First-principles data

revTPSS run on Ni3Pt5GeSi3 (Pm) (remark: doubtful: it includes the strain energy of another functional's geometry) finished: excess enthalpy over a mechanical mixture of Pm Ni8GeSi3 and Pm Pt8GeSi3 = 60.09 meV atom⁻¹